We ran r2SCAN on the boron interstitial in titanium monosilicide (Pnma, orthorhombic) (most favorable B site, 2 Si + 4 Ti coordination, μ_B = μ(α-rhombohedral B)) (remark: not checked against measurements) and found that its solution energy (without zero-point energy) is 1.42 eV.

When tin replacing silicon in cobalt disilicide (Fm-3m, cubic) (element-rich limits at μ<sub>i</sub> = μ<sub>i</sub>(pure element) or where a vacancy formation energy reaches zero, other compounds neglected) is calculated with optB86b-vdW on r2SCAN geometries (remark: not checked against measurements), the solution energy (Co-rich, Sn from bulk Sn) is 0.98 eV and the solution energy (Si-rich, Sn from bulk Sn) is 1.65 eV.

When interstitial Cu in amorphous Si<sub>4</sub>O<sub>5</sub>N<sub>2</sub> (net charge +2, Fermi energy at midgap, cell average over ground-state sites) is calculated with r2SCAN+rVV10 on r2SCAN geometries (remark: not checked against measurements; a learned potential made the glass), the solution energy (against bulk Cu) is 3.91 eV and the solution energy (against a free Cu atom) is -0.22 eV.

We ran r2SCAN+rVV10 on one H2O molecule in hydrogenated amorphous silicon carbide (SiC:H) with 42% H (modelled as Si40C44H60) (at one cell's lowest site, centred 2.37 Å from the nearest atom of the undisturbed glass, closest contact H to H 1.56 Å) (remark: not checked against measurements; the glass is a bond-switching model) and found that its solution energy (from the free gas, negative if bound) is -0.52 eV and its zero-point correction to the solution energy is 0.07 eV.

We ran HSE06 on r2SCAN geometries on one Ca atom incorporated in the a-SiC:H network with 42% H (charge state 0, averaged over the lowest-energy site in each cell) (remark: not checked against measurements; the glass is a bond-switching model; the glass settled further in some cells) and found that its solution energy (against a free Ca atom) is -1.57 eV.

When Cu on N's site in Ta2N (P-31m) (the lowest of the inequivalent sites) is calculated with RPBE on r2SCAN geometries (remark: not checked against measurements), the solution energy (against bulk Cu and N2) is 5.62 eV.

We ran r2SCAN on a substitutional hafnium impurity in iridium (Fm-3m, cubic) (remark: not checked against measurements) and found that its solution energy (against bulk Hf) is -2.66 eV.

We ran PBEsol on rescaled r2SCAN geometries on interstitial N in Pt (Fm-3m) (most stable site, N next to 4 Pt, N taken from NH3 with release of H2) (remark: the same calculation in r2SCAN missed its lab check on heats of solution; run without spin, though r2SCAN would give the crystal moments) and found that its solution energy (without zero-point energy) is 3.23 eV and its solution energy (with zero-point energy from r2SCAN) is 2.84 eV.

When one CO2 molecule in amorphous SiO2 (at one cell's lowest site, centred 3.04 Å from the nearest atom of the undisturbed glass, closest contact O to O 3.04 Å) is calculated with rev-vdW-DF2 on r2SCAN+rVV10 geometries (remark: not checked against measurements; a learned potential made the glass), the solution energy (from the free gas, negative if bound) is -0.48 eV.

We ran r2SCAN+rVV10 on one NO molecule in amorphous silicon oxycarbide with 9% C and no H (modelled as Si42C10O64) (at one cell's lowest site, centred 3.09 Å from the nearest atom of the undisturbed glass, closest contact N to O 2.90 Å) (remark: not checked against measurements; the glass is a bond-switching model; the search can miss sites where the gas takes an electron or reacts) and found that its solution energy (from the free gas, negative if bound) is -0.38 eV and its zero-point correction to the solution energy is 0.02 eV.

We ran r2SCAN on copper replacing tungsten in tungsten disilicide (I4/mmm, tetragonal) (remark: not checked against measurements; may not be converged with the cell's size) and found that its solution energy (against bulk Cu and bulk W) is 3.11 eV.

When one Ar atom in a-AlN (min.-energy site, 1 cell, d(center–nearest atom) = 0.78 Å in pristine glass, min. contact d(Ar···Al) = 2.52 Å) is calculated with rev-vdW-DF2 on r2SCAN+rVV10 geometries (remark: not checked against measurements; a learned potential made the glass; bonds of the glass change), the solution energy (from the free gas, negative if bound) is 3.41 eV.